Calculations on the band of the Si-O stretch of OH bonded to Si (mixed with the bend of CH bonded to two C and Hf; motion of the slab's own bonds; the lower in wavenumber of 2 such; 2 modes per cell) at the reacting site after the step O-H* + HfCp(NMe2)3 → O-Hf(C5H5)(NMe2)2* + HNMe2 on OH-terminated α-cristobalite SiO₂(101) with 4.9 single Si-OH groups per nm² (1.6 nm² per periodic cell) with r2SCAN+rVV10 (remark: the product may have lower forms) yield an avg. bond length (stretching bonds) of 1.630 Å, a bond-projected interatomic force constant in Cartesian coordinates of 25.9 eV/Å² and a relative contribution of the named vibration to the band of 49 %.
Calculations on the band of the symmetric C-H stretch of CH3 bonded to N (the lower in wavenumber of 2 such; 3 modes per cell) at the reacting site after the step Hf(NEtMe)4 → Hf(NEtMe)3* + NEtMe* on bare Si(100), with buckled dimers (p(2×2)) (1.2 nm² cell) with DFT-PBEsol (remark: the product may have lower forms) yield an avg. bond length (stretching bonds) of 1.112 Å.